| Crystal | Case | Method | Remark | Quadrupole coupling C_Q of ¹¹⁵In [MHz] |
|---|---|---|---|---|
| amorphous InGaZnO4 of low density (5.24 g/cm³) | In atom (bonded to 5 O; 3.09 Å from the defect) at an O vacancy (charge 0; the missing O was bonded to 1 In, 1 Ga and 1 Zn; nearest metals Zn at 1.6 Å, Ga at 1.8 Å, In at 2.5 Å, Zn at 2.6 Å and In at 3.1 Å) | HSE06 on r²SCAN geometries | such values missed their lab check, which had only other elements; a learned potential made the glass; the sign means little, as η is near 1 | 165 |